{"compound": "Mn2GaGe", "space_group": "I4mm", "system": "(110) face, 5.7 Å film", "method": "HSE06", "magnetic moment [μB per atom]": 2.0}
{"compound": "V5MnFe4", "space_group": "P4/mmm", "system": "(101) face, 11.1 Å film", "method": "PBEsol", "magnetic moment [μB per atom]": 0.3}